Simulation summary

the gas-phase oxidative addition CoCp(CO) + CH4 → CoH(CH3)Cp(CO) was studied in ωB97X-D3(BJ) (remark: a species has a lower, rearranged form; a species is a high-lying singlet, not what would really form), where its reaction entropy at 298 K and 1 bar equals -158.4 J/(mol K) and its zero-point contribution to the reaction enthalpy equals 6.3 kJ/mol. The removal of one surface atom as HfCl4(g) on hydroxylated monoclinic HfO2(001), with 7.6 bridging OH per nm², after adsorbing 7.6 HCl per nm² (1.05 nm² cell) was studied in RPBE//r²SCAN+rVV10 (remark: not checked against measurements; an upper bound), where its removal energy (at the easiest site found, with any ligands taken from the surface) equals 0.54 eV. a single V atom on freestanding monolayer h-BN with a single B vacancy whose 3 rim atoms are exchanged for O was studied in RPBE on r²SCAN+rVV10 geometries (remark: not checked against measurements; assumes that the spin changes freely), where its barrier to pass through the sheet from where it lands equals 1.60 eV. gaseous VBr3 was studied in r²SCAN-D4//PBE0-D3(BJ) (remark: the program warned about an electronic state), where its energy of the broken-symmetry singlet relative to the triplet equals 35.6 kJ/mol. Within RPBE//rev-vdW-DF2, SiHCl₂(a) → SiCl₂(a) + H(a) on the Ir(111) facet (remark: the saddle is mainly another motion than the bond's breaking) is found to have an activation barrier from the adsorbed reactant of 0.07 eV. a 6-layer stack of InSe in AbbA BccB AbbA BccB AbbA BccB stacking (sites lettered from the bottom, anions in capitals) was studied in HSE06-D3(BJ) on r²SCAN+rVV10 geometries (remark: not checked against measurements), where its electrostatic potential step (vacuum above minus below) equals 0.4 mV and its out-of-plane 2D polarization (positive upward) equals 0.004 pC/m. Within HSE06 ΔSCF, a Zr atom (bonded to 7 O at 2.09 to 2.32 Å; 3.8 Å from the defect's centre; 3.6 Å into the orthorhombic Hf0.5Zr0.5O2 from the interface) at interstitial H (charge +1; 2.2 Å into the orthorhombic Hf0.5Zr0.5O2 from the interface) in a stack of orthorhombic Hf₀.₅Zr₀.₅O₂(100)/amorphous SiO₂ stack (remark: atoms' shifts narrowly missed their lab check; one small model of the interface; the alloy is an ordered stand-in) is found to have a core-level Zr 3d binding-energy shift (relative to the mean line inside the orthorhombic Hf0.5Zr0.5O2 without the defect) of 0.17 eV. interstitial O in a stack of monoclinic HfO2(010) between W(110) electrodes with 5.6 more O per nm² (1.3 Å from the electrode's outer plane at interface 2, 9.4×10¹³ per cm²) was studied in HSE (remark: one site in one model), where its number of Bader electrons that the electrode gains from the defect equals -1.09 and its Bader charge of the O atom equals -1.29 e. Within RPBE ΔSCF on r²SCAN+rVV10 geometries, a Hf atom (bonded to 4 F, and to 2 O of the surface) of intact adsorbed HfF4 on half-monolayer (2×1) phase of O in triply coordinated sites on Mo(110) (coverage 0.89 per nm²) (remark: not checked against measurements; less sure for a transition metal in a compound) is found to have a core-level Hf 4f7/2 binding-energy shift (relative to Hf bonded to 4 F in gaseous HfF4, after adding the adsorbate-free surface's work function) of -3.03 eV. The twin lamella three spacings thick on (111) in ZnS (F-43m) (both faces together) was studied in HSE06 on r²SCAN geometries, where its step in an electron's potential energy across the fault (going towards the cation face) equals 0.029 eV. P-site Sb at the (111) ISF in cubic InP (F4̄3m) (charge 0) was studied in PBEsol on rescaled r²SCAN geometries (VASP) (remark: not checked against measurements), where its segregation energy (on the site nearest the fault plane, negative if bound) equals -0.005 eV. Within HSE06//r²SCAN+rVV10, Si0.5Ge0.5(100), with OH on each dimer's Si and H on its Ge, on alternate sides of the row, after replacing 3.3 OH per nm² by Cl (1.23 nm² cell) (remark: one random arrangement of the alloy; r2SCAN+rVV10 missed its lab check on level shifts) is found to have a shift of the vacuum level from the unmodified surface (against the potential deep in the slab) of 0.98 eV. Within r²SCAN+rVV10, pivalic acid adsorbed on a-SiO₂ slab with 4.1 surface OH per nm² (1.45 nm² cell) (remark: not checked against measurements; one patch of a glass that a learned potential made; the slab has a lower form) is found to have a molecular adsorption energy (negative if bound) of -1.32 eV. w-GaN:Er with Er at 50% of cation sites (stress-free, one quasi-random Ga24Er24N48 cell, single domain) was studied in r²SCAN (remark: not checked against measurements), where its elastic constant C11 equals 199 GPa, its elastic constant C12 equals 121 GPa, its elastic constant C13 equals 115 GPa, its elastic constant C33 equals 166 GPa and its elastic constant C44 equals 67 GPa. O vacancy in a-InGaZnO₄ (quench rate 3 K/ps) (mean over O sites bonded to 2 In + 1 Ga) was studied in r²SCAN (remark: a learned potential made the glass; not checked against measurements), where its energy relative to the average O site (charge +2) equals -0.09 eV. oxygen vacancy with incorporated hydrogen near the interface between amorphous Al₂O₃ and the amorphous InGaZnO₄ beneath it (2.0 Å into the amorphous Al2O3 from interface 1) was studied in TASK (remark: one site in one model; a metastable level in HSE06; the passivant doesn't stay bonded at the defect; its depth differs with its charge; the same calculation in HSE06 missed its lab check), where its transition level above valence band of amorphous InGaZnO4 (+2/+1) equals 0.33 eV. One impact of a neutral 15 eV Ar atom on p(2×2) asymmetric-dimer model of clean Si(100) (incident along the normal, on a line that passes 1.79 Å from Si at the top and 0.84 Å from Si 1.4 Å below the top, slab at 0 K, depths below the host's highest atom, negative above it) was studied in r²SCAN molecular dynamics (remark: one trajectory, not a mean), where its kinetic energy of the projectile (at 1.3 fs) equals 15.00 eV, its kinetic energy of the projectile (at 8.9 fs) equals 14.90 eV, its kinetic energy of the projectile (at 16.6 fs) equals 14.46 eV, its kinetic energy of the projectile (at 24.5 fs) equals 13.19 eV, its kinetic energy of the projectile (at 33 fs) equals 10.71 eV and its kinetic energy of the projectile (at 42.6 fs) equals 7.76 eV. Within r²SCAN on HSE06 geometries, a silicon–nitrogen divacancy in beta-Si₃N₄ (charge 0, spin 1/2, on the N site with 3 Si at a mean 1.73 Å, about Cs symmetry, nucleus: Si with 4 N at 1.70 to 1.77 Å, 3.41 Å from the atom with the most spin, mean of 2 alike) (remark: the isotropic part lacks core polarization) is found to have an isotropic ²⁹Si hyperfine coupling a of 2.63 MHz and an axial ²⁹Si hyperfine coupling b (A∥ = a + 2b) of -0.36 MHz. Within ωB97M-V//r²SCAN+rVV10, the reaction [C6H5S]* + Mo(CO)6 → [C6H5S]Mo(CO)5* + CO at a full inhibitor layer of benzenethiol (bound by PhSH + OH* → C6H5S* + H2O; 2.7 per nm²) on a-Al₂O₃ slab with 7.2 surface OH per nm² (1.11 nm² cell) (remark: not checked against measurements; from a constrained structure, not a true saddle; one patch of a glass that a learned potential made; the slab has a lower form) is found to have a transition-state energy (relative to the separated reactants) of 0.52 eV and an activation barrier (from the adsorbed state) of 1.43 eV. a regular Al-O bond near the interface of Al2O3 on cation-terminated In0.5Ga0.5As(001) (1.3 Å into the amorphous Al2O3 from interface 1, the upper cation-terminated (001) face of In0.5Ga0.5As against Al2O3, total charge 0, reaction: among the atoms of Al-O + H2, a step that breaks Ga-O, O-Al, O-Al and H-H and forms Ga-H, In-O and O-H) was studied in HISS + transition-state theory with a kT/h prefactor (remark: one path at one site in one model; a more direct path may be much lower; not checked against measurements), where its log10 of the zero-point-corrected reverse rate per second (at 125 °C) equals 0.7 and its log10 of the zero-point-corrected reverse rate per second (at 400 °C) equals 5.9. Within B2GP-PLYP-D3(BJ)//ωB97X-D3(BJ), dissociative electron attachment to gas-phase HfCl₃(NCO) yielding Cl⁻ and HfCl₂(NCO) (remark: not checked against measurements) is found to have a thermochemical threshold energy at 0 K of 1.80 eV. Rhodium substituting for zinc in ZnO was studied in r²SCAN with HSE06 band edges, where its zero phonon line (hole capture at charge 0) equals 1.41 eV, its relaxation energy (hole capture at charge 0) equals 0.68 eV, its mean phonon energy (hole capture at charge 0) equals 39 meV, its lower bound on the Huang Rhys factor (hole capture at charge 0) equals 17.3, its classical barrier to nonradiative capture (hole capture at charge 0) equals 0.20 eV and its emission width at 300 K (hole capture at charge 0) equals 0.48 eV. tetragonal PdBi₂ (I4/mmm) was studied in PBEsol + Boltzmann transport with electron-phonon scattering (remark: the same calculation in r2SCAN missed its lab check; without dispersion, so weakly bound layers or chains may lie too far apart; the lattice has imaginary phonons at 295 K in one or more functionals), where its phonon-limited resistivity at 295 K (along a) equals 23.3 μΩ cm, its phonon-limited resistivity at 295 K (along c) equals 28.0 μΩ cm, its phonon-limited resistivity at 295 K (from the conductivity's mean over directions) equals 24.6 μΩ cm and its electron mean free path at 295 K, as ρλ over the phonon-limited resistivity equals 4.75 nm. an isolated system of one neutral lithium atom and one neutral oxygen atom (lowest electronic state found, classical scattering by the repulsive part of the potential, by centre-of-mass energy) was studied in scalar-relativistic r²SCAN (remark: not checked against measurements), where its momentum-transfer cross section (at 100 eV) equals 0.804 Å², its momentum-transfer cross section (at 300 eV) equals 0.352 Å², its momentum-transfer cross section (at 1000 eV) equals 0.123 Å² and its momentum-transfer cross section (at 3000 eV) equals 0.0354 Å². a single Ru adatom on freestanding monolayer graphene with a divacancy edged by 4 alternating N and O dopants was studied in rev-vdW-DF2 on r²SCAN+rVV10 geometries (remark: the same calculation in r2SCAN+rVV10 missed its lab check), where its binding energy (at its deepest site, against the free atom, positive if bound) equals 4.12 eV and its energy relative to an adatom on the pristine sheet (at its deepest site) equals -2.29 eV. the gas-phase dissociative ionization e⁻ + GeEtCl2 → GeCl2⁺ + C2H5 + 2 e⁻ was studied in B2GP-PLYP-D3(BJ)//ωB97X-D3(BJ) (remark: not checked against measurements), where its thermochemical threshold energy at 0 K equals 11.26 eV. monoclinic (P21/c) ZrO2 (clamped to the polar phase's (111) plane at +2% biaxial strain, in its own lowest orientation) was studied in r²SCAN (remark: not checked against measurements), where its mean static permittivity (at fixed strain) equals 21.7, its static permittivity normal to the film (at fixed strain, with its long axis at about 55° to the film's normal, its twofold axis at about 55° to the film's normal and the normal within its obtuse angle) equals 22.4, its mean optical permittivity equals 5.01, its lowest principal static permittivity (at fixed strain) equals 18.0, its middle principal static permittivity (at fixed strain) equals 23.1 and its highest principal static permittivity (at fixed strain) equals 23.9. Within optB88-vdW//rev-vdW-DF2, the reaction cyclo[C(CH2CH3)(SiCl3)CHCHCHCH]* → cyclo[C(CH2CH3)(SiCl2)CHCHCHCH]* + Cl* on Si-terminated NiSi2(111) (remark: not checked against measurements) is found to have a reaction energy (each species adsorbed separately) of -0.89 eV. Within r²SCAN ΔSCF, an O atom (of a hydroxyl; neighbours In at 2.24 Å (which has 6 O), In at 2.25 Å (6 O), In at 2.46 Å (5 O); H at 0.972 Å; 0.97 Å from the defect) at an O vacancy holding two H (charge +2; as one H on metal and a hydroxyl; the missing O was bonded to 4 In; nearest metals In at 2.1 Å, In at 2.2 Å, In at 2.3 Å, In at 2.7 Å and In at 3.6 Å) in amorphous InGaZnO_x (In/Ga/Zn molar ratio 4/1/1) (remark: a learned potential made the glass; includes a lasting rearrangement of the glass; without the cell's charged background, about 0.2 eV higher per unit of positive charge) is found to have a core-level O 1s binding-energy shift (relative to its element's mean in the defect-free film) of 1.79 eV. Within PBEsol on rescaled r²SCAN geometries, a free-standing (100) slab, 1.79 nm thick, of cubic Al (Fm3̄m) (9 atomic layers, 300 K, current along [011]) (remark: not checked against measurements) is found to have a ballistic conductance per width (Fermi level shifted by -0.2 eV) of 31.2 G₀/nm, a ballistic conductance per width (Fermi level shifted by -0.1 eV) of 31.7 G₀/nm, a ballistic conductance per width (Fermi level shifted by +0.1 eV) of 33.4 G₀/nm and a ballistic conductance per width (Fermi level shifted by +0.2 eV) of 34.0 G₀/nm. Within PBE0-D3(BJ)//ωB97X-D3(BJ), the gas-phase dissociative ionization e⁻ + Mo(iPrCp)2H2 → Mo(iPrCp)H2⁺ (rearranged) + iPrCp + 2 e⁻ (remark: not checked against measurements) is found to have a thermochemical threshold energy at 0 K of 11.22 eV. Within RPBE ΔSCF on r²SCAN+rVV10 geometries, an F atom (in CHF3, which has no bond to the surface; bonded to C; one of 3 alike) of reacted CF3 (turned into CHF3 (with H from the slab, with no bond to the surface)) on 1 ML H(fcc)/Ru(0001) (coverage 0.99 per nm²) (remark: its lab check passed, but had no case like this; other products may be lower) is found to have a core-level F 1s binding energy (from the Fermi level, calibrated to one measured line) of 687.59 eV.